Relaxed structures from a DFT study of Ge on C's site at the 30° Shockley partial in C (Fd-3m)

They can include metastable forms and reference structures, such as a clean host or a free molecule. Learned potentials proposed many of the starting structures, and made any amorphous part.

The defect in the dipole's cell (C575Ge), relaxed in r2SCAN:
576
Lattice="13.4648 -12.3769 0.6472 12.7765 12.3769 -0.4994 0 0 10.0687" pbc="T T T"
C 7.864 5.902 -0.175
C 10.814 3.85 -0.057
C 16.619 4.386 -0.077
C 12.259 5.908 -0.053
C 16.61 5.915 -0.087
C 9.334 6.423 -0.107
C 18.055 6.433 -0.129
C 9.352 7.977 -0.086
C 9.403 1.78 -0.024
C 13.773 1.802 0.01
C 10.848 2.308 -0.018
C 15.208 2.324 -0.013
C 15.179 3.862 -0.045
C 12.268 4.367 -0.045
C 13.713 6.422 -0.049
C 13.723 7.961 -0.033
C 10.828 8.485 -0.038
C 15.172 8.471 -0.043
C 10.877 10.031 0.014
C 15.197 10.01 -0.006
C 12.342 10.545 0.036
C 8.116 -0.294 0.133
C 12.395 -0.261 0.083
C 9.508 0.235 0.075
C 8.142 -1.855 0.205
C 18.368 -4.411 0.309
C 6.736 -3.942 0.311
C 6.735 -2.456 0.303
Ge 19.891 -2.216 0.289
C 5.281 -4.429 0.374
C 19.859 -4.031 0.382
C 3.853 -1.861 0.469
C 3.886 -0.283 0.561
C 2.506 0.249 0.625
C 21.599 -1.7 0.662
C 2.629 1.813 0.743
C 25.885 -0.262 0.766
C 24.469 0.269 0.804
C 4.129 2.313 0.805
C 21.569 -0.183 0.896
C 4.159 3.857 0.864
C 21.67 2.393 0.996
C 21.683 3.915 1.009
C 5.643 4.349 0.979
C 20.231 1.905 1.119
C 8.61 3.836 1.14
C 18.787 4.414 1.11
C 18.782 5.932 1.106
C 7.133 6.414 1.062
C 6.026 -0.438 1.201
C 7.183 1.741 1.155
C 15.945 1.816 1.247
C 8.64 2.29 1.187
C 17.372 2.349 1.202
C 13.003 3.854 1.224
C 17.349 3.882 1.169
C 10.072 4.361 1.18
C 14.449 4.372 1.214
C 10.066 5.909 1.17
C 14.439 5.909 1.205
C 11.53 6.423 1.201
C 15.886 6.424 1.185
C 11.545 7.967 1.221
C 15.891 7.955 1.195
C 13.007 8.479 1.237
C 14.572 -0.254 1.331
C 18.866 -0.176 1.347
C 11.656 0.251 1.332
C 16.001 0.273 1.305
C 11.593 1.794 1.266
C 13.035 2.314 1.257
C 13.045 10.023 1.282
C 14.498 10.537 1.282
C 11.752 -10.538 1.387
C 13.208 -10.027 1.388
C 13.24 -8.484 1.43
C 14.701 -7.976 1.447
C 13.232 -3.859 1.44
C 13.195 -2.317 1.406
C 10.286 -1.816 1.417
C 14.635 -1.798 1.398
C 10.226 -0.273 1.359
C 7.347 0.2 1.351
C 10.351 -7.957 1.471
C 10.354 -6.426 1.48
C 14.71 -6.432 1.465
C 11.8 -5.912 1.46
C 16.173 -5.924 1.496
C 11.787 -4.375 1.45
C 16.164 -4.373 1.486
C 8.886 -3.882 1.495
C 17.627 -3.856 1.529
C 8.86 -2.346 1.463
C 17.559 -2.292 1.507
C 6.01 -1.91 1.55
C 20.219 0.432 1.482
C 19.116 -6.468 1.623
C 7.456 -5.935 1.559
C 7.451 -4.416 1.556
C 20.604 -4.415 1.698
C 4.558 -3.916 1.657
C 4.574 -2.393 1.672
C 18.941 -1.684 1.669
C 22.094 -3.876 1.806
C 4.738 0.211 1.795
C 22.18 -2.315 1.893
C 1.787 -0.271 1.866
C 0.37 0.259 1.903
C 23.654 -1.822 1.951
C 23.756 -0.248 2.053
C 22.38 0.303 2.119
C 4.865 1.762 2.059
C 22.398 1.868 2.204
C 6.386 2.243 2.304
C 6.386 3.816 2.288
C 20.959 4.427 2.292
C 7.862 5.9 2.348
C 19.502 2.456 2.365
C 19.503 3.941 2.354
C 7.862 4.343 2.362
C 16.621 4.386 2.441
C 16.612 5.916 2.43
C 9.333 6.425 2.412
C 18.057 6.433 2.388
C 9.347 7.98 2.432
C 18.105 0.326 2.546
C 9.394 1.778 2.496
C 13.776 1.802 2.527
C 18.086 1.869 2.469
C 10.845 2.306 2.501
C 15.211 2.324 2.504
C 10.812 3.849 2.461
C 15.181 3.863 2.472
C 12.267 4.367 2.473
C 12.258 5.908 2.465
C 13.713 6.422 2.469
C 13.725 7.963 2.484
C 10.825 8.486 2.483
C 15.178 8.474 2.474
C 10.88 10.032 2.543
C 15.21 10.015 2.51
C 13.914 -10.55 2.633
C 12.402 -0.261 2.599
C 16.717 -0.232 2.592
C 9.468 0.237 2.606
C 13.833 0.259 2.58
C 12.341 10.546 2.563
C 11.054 -10.007 2.675
C 15.386 -10.037 2.656
C 11.073 -8.471 2.71
C 15.423 -8.494 2.706
C 12.522 -7.964 2.7
C 12.527 -6.426 2.714
C 13.98 -5.915 2.718
C 9.617 -4.387 2.741
C 13.967 -4.374 2.709
C 11.055 -3.865 2.709
C 15.418 -3.858 2.722
C 11.023 -2.326 2.676
C 15.367 -2.312 2.69
C 8.119 -1.836 2.727
C 12.456 -1.805 2.653
C 16.797 -1.787 2.701
C 8.024 -0.303 2.661
C 16.898 -7.992 2.755
C 8.184 -6.435 2.794
C 16.909 -6.44 2.774
C 9.628 -5.917 2.752
C 18.381 -5.931 2.841
C 18.378 -4.366 2.824
C 6.717 -3.899 2.833
C 6.702 -2.354 2.824
C 5.278 -4.42 2.892
C 19.855 -3.84 2.892
C 19.846 -2.255 2.899
C 3.888 -1.86 2.983
C 21.414 -1.769 3.119
C 3.991 -0.303 3.066
C 2.553 0.245 3.125
C 20.274 0.434 3.177
C 25.877 -0.261 3.297
C 21.592 -0.213 3.328
C 24.459 0.272 3.335
C 2.641 1.809 3.254
C 4.135 2.307 3.317
C 4.164 3.858 3.378
C 20.257 1.907 3.54
C 21.68 2.402 3.494
C 21.687 3.919 3.522
C 5.645 4.353 3.493
C 18.786 4.417 3.637
C 18.782 5.934 3.631
C 7.123 6.44 3.563
C 7.161 1.734 3.682
C 8.633 2.284 3.707
C 17.368 2.355 3.727
C 8.605 3.833 3.658
C 13.003 3.855 3.74
C 17.347 3.887 3.695
C 10.071 4.36 3.697
C 14.448 4.372 3.731
C 10.065 5.909 3.687
C 14.438 5.909 3.722
C 11.53 6.422 3.719
C 15.884 6.424 3.702
C 11.544 7.966 3.738
C 15.889 7.953 3.714
C 18.965 -0.194 3.771
C 11.659 0.251 3.841
C 15.993 0.272 3.832
C 11.594 1.794 3.781
C 15.942 1.818 3.771
C 13.035 2.314 3.773
C 13.007 8.479 3.754
C 13.048 10.022 3.797
C 14.502 10.537 3.796
C 11.751 -10.538 3.91
C 13.207 -10.025 3.909
C 13.239 -8.483 3.949
C 13.19 -2.317 3.926
C 10.287 -1.816 3.928
C 14.626 -1.799 3.92
C 10.233 -0.272 3.866
C 14.566 -0.253 3.857
C 7.27 0.199 3.936
C 10.353 -7.954 3.987
C 14.701 -7.974 3.965
C 10.354 -6.424 3.998
C 14.711 -6.43 3.982
C 11.8 -5.912 3.978
C 16.175 -5.919 4.013
C 11.786 -4.375 3.968
C 16.165 -4.37 4.002
C 8.886 -3.883 4.006
C 13.23 -3.859 3.958
C 17.63 -3.847 4.041
C 8.862 -2.346 3.975
C 17.595 -2.295 3.996
C 19.079 -1.743 4.04
C 19.118 -6.456 4.136
C 7.456 -5.935 4.069
C 7.451 -4.416 4.063
C 20.595 -4.366 4.203
C 4.555 -3.919 4.179
C 4.565 -2.401 4.208
C 5.984 -1.907 4.16
C 22.078 -3.866 4.322
C 22.112 -2.311 4.387
C 1.799 -0.272 4.373
C 4.659 0.218 4.378
C 0.38 0.259 4.41
C 23.612 -1.813 4.451
C 5.971 -0.435 4.525
C 23.698 -0.247 4.58
C 22.257 0.301 4.639
C 4.844 1.773 4.588
C 22.357 1.859 4.719
C 6.378 2.255 4.824
C 6.382 3.823 4.804
C 20.961 4.419 4.808
C 19.536 2.355 4.875
C 19.521 3.899 4.867
C 7.859 4.35 4.874
C 7.858 5.914 4.857
C 16.609 5.918 4.948
C 9.33 6.429 4.926
C 18.055 6.434 4.906
C 9.342 7.983 4.946
C 18.209 0.306 5.035
C 9.403 1.778 5.01
C 13.771 1.802 5.044
C 18.114 1.841 4.971
C 10.848 2.308 5.016
C 15.206 2.326 5.021
C 10.814 3.85 4.977
C 15.178 3.864 4.989
C 12.268 4.367 4.99
C 16.618 4.39 4.958
C 12.259 5.908 4.982
C 13.713 6.422 4.986
C 13.723 7.961 5.001
C 10.82 8.487 4.995
C 15.173 8.471 4.992
C 10.862 10.032 5.047
C 15.199 10.01 5.028
C 13.919 -10.55 5.147
C 12.393 -0.261 5.117
C 16.762 -0.24 5.089
C 9.508 0.235 5.109
C 13.824 0.259 5.097
C 12.337 10.546 5.07
C 11.037 -10.017 5.193
C 15.39 -10.037 5.171
C 11.066 -8.476 5.227
C 15.425 -8.494 5.221
C 12.519 -7.967 5.217
C 12.526 -6.427 5.231
C 13.98 -5.915 5.235
C 13.967 -4.373 5.225
C 11.052 -3.865 5.227
C 15.421 -3.857 5.236
C 11.018 -2.325 5.194
C 15.381 -2.312 5.195
C 8.142 -1.855 5.24
C 12.45 -1.805 5.171
C 16.833 -1.786 5.2
C 8.116 -0.294 5.167
C 16.899 -7.992 5.27
C 8.181 -6.434 5.312
C 16.91 -6.439 5.289
C 9.626 -5.917 5.269
C 9.614 -4.386 5.259
C 18.377 -4.363 5.338
C 6.736 -3.941 5.346
C 6.735 -2.456 5.337
C 18.381 -5.928 5.356
C 5.281 -4.428 5.408
C 19.853 -3.831 5.407
C 19.847 -2.25 5.38
C 3.855 -1.86 5.503
C 21.379 -1.767 5.641
C 3.887 -0.283 5.595
C 2.507 0.25 5.659
C 25.882 -0.262 5.801
C 24.462 0.268 5.838
C 2.63 1.814 5.777
C 4.13 2.315 5.838
C 21.505 -0.215 5.907
C 4.161 3.86 5.897
C 21.668 2.392 6.028
C 21.682 3.915 6.043
C 5.644 4.354 6.01
C 20.23 1.91 6.147
C 18.786 4.416 6.143
C 18.782 5.934 6.14
C 7.122 6.438 6.076
C 6.027 -0.438 6.235
C 7.183 1.741 6.188
C 8.64 2.289 6.219
C 17.37 2.354 6.23
C 8.61 3.834 6.17
C 17.348 3.886 6.201
C 10.072 4.362 6.212
C 14.448 4.373 6.248
C 10.065 5.91 6.202
C 14.438 5.909 6.24
C 11.53 6.423 6.234
C 15.885 6.424 6.22
C 15.891 7.955 6.23
C 18.885 -0.196 6.335
C 15.998 0.273 6.333
C 11.592 1.794 6.3
C 15.943 1.817 6.278
C 13.034 2.314 6.291
C 13.002 3.855 6.258
C 11.543 7.967 6.253
C 13.006 8.479 6.269
C 13.045 10.023 6.311
C 14.499 10.537 6.313
C 11.751 -10.54 6.421
C 13.208 -10.027 6.422
C 13.191 -2.318 6.438
C 14.629 -1.799 6.427
C 10.226 -0.273 6.394
C 14.569 -0.253 6.361
C 7.347 0.2 6.385
C 11.655 0.251 6.366
C 13.239 -8.484 6.464
C 10.35 -7.957 6.505
C 14.701 -7.975 6.481
C 10.353 -6.426 6.515
C 14.711 -6.431 6.498
C 11.799 -5.913 6.494
C 16.174 -5.921 6.529
C 11.786 -4.376 6.484
C 16.163 -4.372 6.517
C 8.886 -3.882 6.53
C 13.23 -3.86 6.473
C 8.86 -2.346 6.498
C 17.586 -2.3 6.499
C 10.285 -1.816 6.451
C 19.051 -1.751 6.511
C 20.212 0.437 6.495
C 7.456 -5.934 6.594
C 7.45 -4.416 6.59
C 17.625 -3.85 6.553
C 6.01 -1.91 6.585
C 19.117 -6.457 6.651
C 20.594 -4.368 6.717
C 4.559 -3.916 6.692
C 4.575 -2.393 6.707
C 22.08 -3.869 6.838
C 4.739 0.211 6.828
C 22.115 -2.32 6.897
C 1.787 -0.271 6.899
C 0.369 0.259 6.936
C 23.622 -1.819 6.958
C 23.741 -0.253 7.078
C 22.356 0.28 7.142
C 4.865 1.762 7.093
C 22.389 1.858 7.232
C 6.385 2.243 7.337
C 6.385 3.816 7.318
C 20.958 4.427 7.326
C 19.501 2.456 7.393
C 19.502 3.941 7.387
C 7.863 4.342 7.385
C 7.864 5.896 7.366
C 9.332 6.424 7.441
C 18.057 6.433 7.423
C 18.101 0.32 7.541
C 9.394 1.778 7.53
C 18.085 1.866 7.481
C 10.845 2.306 7.535
C 15.211 2.324 7.537
C 10.812 3.849 7.495
C 15.181 3.863 7.506
C 12.267 4.367 7.507
C 16.621 4.385 7.474
C 12.258 5.908 7.498
C 16.612 5.916 7.465
C 13.713 6.422 7.502
C 9.347 7.981 7.463
C 13.724 7.963 7.517
C 10.825 8.486 7.511
C 15.178 8.474 7.508
C 15.21 10.015 7.543
C 12.402 -0.261 7.633
C 16.713 -0.232 7.61
C 9.468 0.237 7.64
C 13.833 0.259 7.612
C 13.775 1.802 7.56
C 10.878 10.032 7.557
C 12.34 10.545 7.583
C 13.914 -10.55 7.666
C 11.049 -10.013 7.707
C 15.386 -10.037 7.69
C 11.07 -8.474 7.743
C 15.423 -8.494 7.74
C 12.52 -7.966 7.734
C 12.527 -6.427 7.748
C 13.967 -4.374 7.742
C 11.055 -3.865 7.744
C 11.023 -2.326 7.711
C 15.368 -2.313 7.703
C 12.456 -1.805 7.687
C 16.799 -1.786 7.702
C 8.024 -0.303 7.695
C 16.897 -7.992 7.788
C 8.183 -6.435 7.829
C 16.908 -6.44 7.806
C 9.627 -5.917 7.786
C 13.98 -5.915 7.751
C 9.617 -4.387 7.776
C 15.418 -3.858 7.751
C 19.825 -2.252 7.84
C 8.119 -1.836 7.762
C 18.379 -5.932 7.871
C 5.278 -4.42 7.927
C 18.374 -4.368 7.852
C 6.717 -3.899 7.867
C 19.846 -3.841 7.917
C 6.702 -2.354 7.858
C 3.888 -1.86 8.017
C 21.407 -1.77 8.146
C 3.991 -0.303 8.099
C 2.553 0.244 8.158
C 20.261 0.436 8.196
C 25.875 -0.262 8.325
C 2.64 1.808 8.288
C 21.578 -0.219 8.362
C 24.455 0.271 8.363
C 4.134 2.305 8.35
C 4.162 3.854 8.411
C 21.677 2.4 8.525
C 5.643 4.348 8.525
C 20.253 1.905 8.571
C 21.685 3.918 8.554
C 7.134 6.409 8.577
C 18.921 -0.164 8.741
C 7.161 1.734 8.716
C 8.633 2.284 8.74
C 8.606 3.832 8.69
C 17.349 3.882 8.726
C 10.071 4.359 8.73
C 18.787 4.414 8.671
C 10.065 5.908 8.72
C 18.782 5.933 8.665
C 15.884 6.423 8.737
C 15.889 7.953 8.748
C 11.594 1.794 8.815
C 15.943 1.816 8.802
C 13.035 2.314 8.807
C 17.37 2.348 8.755
C 13.003 3.854 8.775
C 14.449 4.372 8.765
C 14.438 5.908 8.756
C 11.53 6.422 8.751
C 11.545 7.967 8.77
C 13.008 8.479 8.786
C 13.046 10.022 8.827
C 14.501 10.537 8.828
C 11.749 -10.539 8.94
C 13.206 -10.026 8.941
C 14.633 -1.798 8.948
C 18.958 -1.664 8.876
C 10.233 -0.272 8.901
C 14.568 -0.254 8.888
C 11.66 0.251 8.875
C 15.994 0.272 8.861
C 13.238 -8.484 8.982
C 10.352 -7.955 9.021
C 14.7 -7.975 8.998
C 10.354 -6.425 9.032
C 14.71 -6.431 9.016
C 11.8 -5.912 9.012
C 16.174 -5.923 9.046
C 11.787 -4.375 9.002
C 16.165 -4.371 9.034
C 8.887 -3.883 9.041
C 13.232 -3.859 8.992
C 8.862 -2.346 9.009
C 13.194 -2.318 8.958
C 17.558 -2.28 8.983
C 10.288 -1.816 8.963
C 7.27 0.199 8.97
C 7.456 -5.935 9.104
C 7.451 -4.417 9.097
C 17.629 -3.85 9.066
C 19.116 -6.468 9.165
C 20.607 -4.427 9.227
C 4.554 -3.92 9.214
C 4.564 -2.401 9.243
C 5.984 -1.907 9.195
C 22.092 -3.876 9.361
C 22.176 -2.305 9.419
C 1.798 -0.273 9.405
C 4.659 0.217 9.412
C 0.379 0.258 9.442
C 23.645 -1.816 9.464
C 5.97 -0.435 9.559
C 23.707 -0.245 9.606
C 4.843 1.771 9.622
C 22.267 0.314 9.671
C 22.36 1.864 9.749
C 6.382 3.82 9.839
C 20.961 4.417 9.843
C 6.378 2.255 9.858
C 19.536 2.349 9.911
C 19.522 3.895 9.902
C 7.861 4.345 9.909
C 18.113 1.837 10.006
C 16.757 -0.237 10.124
C 13.827 0.258 10.132
C 18.197 0.306 10.067
C 13.918 -10.551 10.18
C 11.039 -10.014 10.226
C 15.388 -10.04 10.205
C 11.02 -2.325 10.228
C 15.384 -2.31 10.23
C 12.454 -1.805 10.205
C 16.829 -1.778 10.231
C 11.067 -8.475 10.261
C 15.422 -8.499 10.255
C 12.52 -7.967 10.251
C 16.893 -8.001 10.304
C 16.902 -6.455 10.323
C 8.181 -6.435 10.346
C 12.527 -6.426 10.266
C 9.626 -5.918 10.303
C 13.981 -5.915 10.269
C 9.614 -4.386 10.293
C 13.97 -4.372 10.26
C 11.054 -3.865 10.261
C 15.424 -3.856 10.271
C 18.362 -5.956 10.389
